Calculated properties

| crystal | space group | system | functional | remark | result |
|---|---|---|---|---|---|
| B6 Ba2 Ca1 O12 | R3̄c, No. 167 | hole carriers | r²SCAN + spin-orbit coupling | - | thermopower S with 1e+18 carriers/cm³ at 300 K 726 uV/K; thermopower S with 1e+19 carriers/cm³ at 300 K 527 uV/K; thermopower S with 1e+20 carriers/cm³ at 300 K 328 uV/K; thermopower S with 1e+21 carriers/cm³ at 300 K 127 uV/K |
| ottemannite tin sesquisulfide | Pnma, No. 62 | conduction electrons | r²SCAN + spin-orbit coupling | The undoped crystal's own electrons and holes change the coefficient by 10 μV/K or more up to 10¹⁹ per cm³ at 900 K, and the second set's often at heavier doping and lower temperature too. Those values hang on the gap, and on giving electrons and holes the same relaxation time. r2SCAN usually makes a gap too narrow. HSE06 gives these bands a gap of 1.24 eV | thermopower S with 1e+18 carriers/cm³ at 300 K -613 uV/K; thermopower S with 1e+19 carriers/cm³ at 300 K -415 uV/K; thermopower S with 1e+20 carriers/cm³ at 300 K -221 uV/K; thermopower S with 1e+21 carriers/cm³ at 300 K -55 uV/K |
| F12 Sr1 V2 | P4̄m2, No. 115 | conduction electrons | HSE06 + spin-orbit coupling | The electrons are so heavy that they may hop rather than move in bands, which the calculation assumes | thermopower S with 1e+18 carriers/cm³ at 300 K -734 uV/K; thermopower S with 1e+19 carriers/cm³ at 300 K -536 uV/K; thermopower S with 1e+20 carriers/cm³ at 300 K -339 uV/K; thermopower S with 1e+21 carriers/cm³ at 300 K -154 uV/K |
| Mg2SnGeP4 | I-4 | holes | r²SCAN + spin-orbit coupling | - | thermopower S with 1e+18 carriers/cm³ at 300 K 506 uV/K; thermopower S with 1e+19 carriers/cm³ at 300 K 319 uV/K; thermopower S with 1e+20 carriers/cm³ at 300 K 171 uV/K; thermopower S with 1e+21 carriers/cm³ at 300 K 68 uV/K |
| Ba3 Mo1 O6 | R3̄, No. 148 | hole carriers | r²SCAN + spin-orbit coupling | The holes are so heavy that they may hop rather than move in bands, which the calculation assumes | thermopower S with 1e+18 carriers/cm³ at 300 K 774 uV/K; thermopower S with 1e+19 carriers/cm³ at 300 K 575 uV/K; thermopower S with 1e+20 carriers/cm³ at 300 K 377 uV/K; thermopower S with 1e+21 carriers/cm³ at 300 K 181 uV/K |
| Mg2 P3 Sr2 | C2/m, No. 12 | hole carriers | HSE06 + spin-orbit coupling | - | thermopower S with 1e+18 carriers/cm³ at 300 K 502 uV/K; thermopower S with 1e+19 carriers/cm³ at 300 K 307 uV/K; thermopower S with 1e+20 carriers/cm³ at 300 K 132 uV/K; thermopower S with 1e+21 carriers/cm³ at 300 K 13 uV/K |
| Al4 C1 N2 O1 | I4̄2m, No. 121 | hole carriers | r²SCAN + spin-orbit coupling | - | thermopower S with 1e+18 carriers/cm³ at 300 K 599 uV/K; thermopower S with 1e+19 carriers/cm³ at 300 K 402 uV/K; thermopower S with 1e+20 carriers/cm³ at 300 K 211 uV/K; thermopower S with 1e+21 carriers/cm³ at 300 K 67 uV/K |
| CsYZnSe3 | Cmcm | electrons | HSE06 + spin-orbit coupling | - | thermopower S with 1e+18 carriers/cm³ at 300 K -480 uV/K; thermopower S with 1e+19 carriers/cm³ at 300 K -287 uV/K; thermopower S with 1e+20 carriers/cm³ at 300 K -126 uV/K; thermopower S with 1e+21 carriers/cm³ at 300 K -33 uV/K |
| Cu1 S1 Sr1 Te2 Y1 | Cmcm, No. 63 | hole carriers | r²SCAN + spin-orbit coupling | The undoped crystal's own electrons and holes change the coefficient by 10 μV/K or more up to 10¹⁸ per cm³ at 900 K, and the second set's often at heavier doping and lower temperature too. Those values hang on the gap, and on giving electrons and holes the same relaxation time. r2SCAN usually makes a gap too narrow. HSE06 gives these bands a gap of 1.04 eV | thermopower S with 1e+18 carriers/cm³ at 300 K 421 uV/K; thermopower S with 1e+19 carriers/cm³ at 300 K 236 uV/K; thermopower S with 1e+20 carriers/cm³ at 300 K 115 uV/K; thermopower S with 1e+21 carriers/cm³ at 300 K 27 uV/K |
| Cd3 Te4 Zn1 | I4̄2m, No. 121 | conduction electrons | r²SCAN + spin-orbit coupling | - | thermopower S with 1e+18 carriers/cm³ at 300 K -200 uV/K; thermopower S with 1e+19 carriers/cm³ at 300 K -65 uV/K |
| Ag1 F4 In1 | P2₁/c, No. 14 | conduction electrons | r²SCAN + spin-orbit coupling | - | thermopower S with 1e+18 carriers/cm³ at 300 K -397 uV/K; thermopower S with 1e+19 carriers/cm³ at 300 K -207 uV/K; thermopower S with 1e+20 carriers/cm³ at 300 K -65 uV/K |
| Os1 Sb1 Se1 | P2₁/c, No. 14 | hole carriers | HSE06 + spin-orbit coupling | - | thermopower S with 1e+18 carriers/cm³ at 300 K 610 uV/K; thermopower S with 1e+19 carriers/cm³ at 300 K 415 uV/K; thermopower S with 1e+20 carriers/cm³ at 300 K 242 uV/K; thermopower S with 1e+21 carriers/cm³ at 300 K 97 uV/K |
| Hf1 Mg1 S6 Sc2 | R3, No. 146 | conduction electrons | r²SCAN + spin-orbit coupling | - | thermopower S with 1e+18 carriers/cm³ at 300 K -678 uV/K; thermopower S with 1e+19 carriers/cm³ at 300 K -481 uV/K; thermopower S with 1e+20 carriers/cm³ at 300 K -288 uV/K; thermopower S with 1e+21 carriers/cm³ at 300 K -126 uV/K |
| tricalcium phosphate | R3̄m, No. 166 | conduction electrons | r²SCAN + spin-orbit coupling | - | thermopower S with 1e+18 carriers/cm³ at 300 K -636 uV/K; thermopower S with 1e+19 carriers/cm³ at 300 K -438 uV/K; thermopower S with 1e+20 carriers/cm³ at 300 K -242 uV/K; thermopower S with 1e+21 carriers/cm³ at 300 K -78 uV/K |
| SrYAgSeS2 | Cmcm | electrons | HSE06 + spin-orbit coupling | - | thermopower S with 1e+18 carriers/cm³ at 300 K -477 uV/K; thermopower S with 1e+19 carriers/cm³ at 300 K -282 uV/K; thermopower S with 1e+20 carriers/cm³ at 300 K -113 uV/K; thermopower S with 1e+21 carriers/cm³ at 300 K -31 uV/K |
| scheelite-type calcium molybdate | - | conduction electrons | HSE06 + spin-orbit coupling | - | thermopower S with 1e+18 carriers/cm³ at 300 K -623 uV/K; thermopower S with 1e+19 carriers/cm³ at 300 K -425 uV/K; thermopower S with 1e+20 carriers/cm³ at 300 K -233 uV/K; thermopower S with 1e+21 carriers/cm³ at 300 K -79 uV/K |
| Ag9 Ga1 S6 | P1, No. 1 | conduction electrons | r²SCAN + spin-orbit coupling | The undoped crystal's own electrons and holes change the coefficient by 10 μV/K or more up to 10¹⁸ per cm³ at 600 K and up to 10¹⁹ at 900 K, and the second set's often at heavier doping and lower temperature too. Those values hang on the gap, and on giving electrons and holes the same relaxation time. r2SCAN usually makes a gap too narrow. HSE06 gives these bands a gap of 0.89 eV | thermopower S with 1e+18 carriers/cm³ at 300 K -226 uV/K; thermopower S with 1e+19 carriers/cm³ at 300 K -82 uV/K; thermopower S with 1e+20 carriers/cm³ at 300 K -26 uV/K |
| Br8 Hg2 Pd1 Rb2 | C2/m, No. 12 | hole carriers | r²SCAN + spin-orbit coupling | The undoped crystal's own electrons and holes change the coefficient by 10 μV/K or more up to 10¹⁸ per cm³ at 900 K, and the second set's often at heavier doping and lower temperature too. Those values hang on the gap, and on giving electrons and holes the same relaxation time. r2SCAN usually makes a gap too narrow. HSE06 gives these bands a gap of 2.71 eV; The holes are so heavy that they may hop rather than move in bands, which the calculation assumes | thermopower S with 1e+18 carriers/cm³ at 300 K 700 uV/K; thermopower S with 1e+19 carriers/cm³ at 300 K 502 uV/K; thermopower S with 1e+20 carriers/cm³ at 300 K 303 uV/K; thermopower S with 1e+21 carriers/cm³ at 300 K 99 uV/K |
| Ba1 La2 O5 Zn1 | I4/mcm, No. 140 | conduction electrons | r²SCAN + spin-orbit coupling | - | thermopower S with 1e+18 carriers/cm³ at 300 K -500 uV/K; thermopower S with 1e+19 carriers/cm³ at 300 K -304 uV/K; thermopower S with 1e+20 carriers/cm³ at 300 K -128 uV/K; thermopower S with 1e+21 carriers/cm³ at 300 K -30 uV/K |
| Ge2 S2 Te1 | Cc, No. 9 | hole carriers | HSE06 + spin-orbit coupling | - | thermopower S with 1e+18 carriers/cm³ at 300 K 525 uV/K; thermopower S with 1e+19 carriers/cm³ at 300 K 329 uV/K; thermopower S with 1e+20 carriers/cm³ at 300 K 156 uV/K; thermopower S with 1e+21 carriers/cm³ at 300 K 60 uV/K |
| Ag1 Cd2 Ga1 O4 | I4̄2m, No. 121 | hole carriers | r²SCAN + spin-orbit coupling | The undoped crystal's own electrons and holes change the coefficient by 10 μV/K or more up to 10²⁰ per cm³ at 300 K, up to 10²¹ at 600 K and up to 10²¹ at 900 K, and the second set's often at heavier doping and lower temperature too. Those values, of which some even have their sign reversed, hang on the overlap, and on giving electrons and holes the same relaxation time. r2SCAN can close a real gap. HSE06 gives these bands a gap of 1.07 eV | thermopower S with 1e+18 carriers/cm³ at 300 K -48 uV/K; thermopower S with 1e+19 carriers/cm³ at 300 K -29 uV/K; thermopower S with 1e+20 carriers/cm³ at 300 K 144 uV/K; thermopower S with 1e+21 carriers/cm³ at 300 K 172 uV/K |
| Cu2 Hg1 S1 Sn1 Te3 | Cm, No. 8 | conduction electrons | r²SCAN + spin-orbit coupling | The undoped crystal's own electrons and holes change the coefficient by 10 μV/K or more up to 10¹⁹ per cm³ at 300 K, up to 10¹⁹ at 600 K and up to 10²⁰ at 900 K, and the second set's often at heavier doping and lower temperature too. Those values, of which some even have their sign reversed, hang on the overlap, and on giving electrons and holes the same relaxation time. r2SCAN can close a real gap. HSE06 gives these bands a gap of 0.25 eV | thermopower S with 1e+18 carriers/cm³ at 300 K 2 uV/K; thermopower S with 1e+19 carriers/cm³ at 300 K -7 uV/K; thermopower S with 1e+20 carriers/cm³ at 300 K -43 uV/K |
| CsNbN2 | Fd-3m | holes | r²SCAN + spin-orbit coupling | - | thermopower S with 1e+18 carriers/cm³ at 300 K 648 uV/K; thermopower S with 1e+19 carriers/cm³ at 300 K 450 uV/K; thermopower S with 1e+20 carriers/cm³ at 300 K 252 uV/K; thermopower S with 1e+21 carriers/cm³ at 300 K 67 uV/K |
| Ir2 P2 Sr1 | P3₂21, No. 154 | conduction electrons | r²SCAN + spin-orbit coupling | The undoped crystal's own electrons and holes change the coefficient by 10 μV/K or more up to 10¹⁸ per cm³ at 300 K, up to 10²⁰ at 600 K and up to 10²⁰ at 900 K, and the second set's often at heavier doping and lower temperature too. Those values hang on the gap, and on giving electrons and holes the same relaxation time. r2SCAN usually makes a gap too narrow. HSE06 gives these bands a gap of 0.51 eV | thermopower S with 1e+18 carriers/cm³ at 300 K -473 uV/K; thermopower S with 1e+19 carriers/cm³ at 300 K -385 uV/K; thermopower S with 1e+20 carriers/cm³ at 300 K -204 uV/K; thermopower S with 1e+21 carriers/cm³ at 300 K -81 uV/K |
| ZnAlSbTe | R3m | holes | r²SCAN + spin-orbit coupling | - | thermopower S with 1e+18 carriers/cm³ at 300 K 397 uV/K; thermopower S with 1e+19 carriers/cm³ at 300 K 220 uV/K; thermopower S with 1e+20 carriers/cm³ at 300 K 92 uV/K; thermopower S with 1e+21 carriers/cm³ at 300 K 29 uV/K |
| corundum-type Mg₄Ta₂O₉ | P3̄c1, No. 165 | hole carriers | r²SCAN + spin-orbit coupling | - | thermopower S with 1e+18 carriers/cm³ at 300 K 708 uV/K; thermopower S with 1e+19 carriers/cm³ at 300 K 510 uV/K; thermopower S with 1e+20 carriers/cm³ at 300 K 319 uV/K; thermopower S with 1e+21 carriers/cm³ at 300 K 155 uV/K |
| bismuth titanate | I4/mmm, No. 139 | conduction electrons | HSE06 + spin-orbit coupling | - | thermopower S with 1e+18 carriers/cm³ at 300 K -412 uV/K; thermopower S with 1e+19 carriers/cm³ at 300 K -223 uV/K; thermopower S with 1e+20 carriers/cm³ at 300 K -67 uV/K; thermopower S with 1e+21 carriers/cm³ at 300 K -37 uV/K |
| Ga2Te3 | I41md | electrons | HSE06 + spin-orbit coupling | - | thermopower S with 1e+18 carriers/cm³ at 300 K -492 uV/K; thermopower S with 1e+19 carriers/cm³ at 300 K -297 uV/K; thermopower S with 1e+20 carriers/cm³ at 300 K -130 uV/K; thermopower S with 1e+21 carriers/cm³ at 300 K -37 uV/K |
| Ag2 Hg1 S1 Sn1 Te3 | Cm, No. 8 | hole carriers | HSE06 + spin-orbit coupling | - | thermopower S with 1e+18 carriers/cm³ at 300 K 384 uV/K; thermopower S with 1e+19 carriers/cm³ at 300 K 205 uV/K; thermopower S with 1e+20 carriers/cm³ at 300 K 97 uV/K; thermopower S with 1e+21 carriers/cm³ at 300 K 57 uV/K |
| barium arsenate | R3̄m, No. 166 | conduction electrons | r²SCAN + spin-orbit coupling | - | thermopower S with 1e+18 carriers/cm³ at 300 K -386 uV/K; thermopower S with 1e+19 carriers/cm³ at 300 K -197 uV/K; thermopower S with 1e+20 carriers/cm³ at 300 K -61 uV/K |
| B4 Bi2 O10 Sr1 | P1̄, No. 2 | hole carriers | r²SCAN + spin-orbit coupling | - | thermopower S with 1e+18 carriers/cm³ at 300 K 706 uV/K; thermopower S with 1e+19 carriers/cm³ at 300 K 507 uV/K; thermopower S with 1e+20 carriers/cm³ at 300 K 309 uV/K; thermopower S with 1e+21 carriers/cm³ at 300 K 107 uV/K |
| Ba2 Br1 Cu1 O2 | R3̄m, No. 166 | hole carriers | r²SCAN + spin-orbit coupling | The holes are so heavy that they may hop rather than move in bands, which the calculation assumes | thermopower S with 1e+18 carriers/cm³ at 300 K 829 uV/K; thermopower S with 1e+19 carriers/cm³ at 300 K 631 uV/K; thermopower S with 1e+20 carriers/cm³ at 300 K 432 uV/K; thermopower S with 1e+21 carriers/cm³ at 300 K 232 uV/K |